Computed values

optPBE-vdW predicts that Ga6AlPSb6 (Imm2) (remark: doubtful: it includes the strain energy of another functional's geometry) has a heat of formation of -0.19 eV per atom.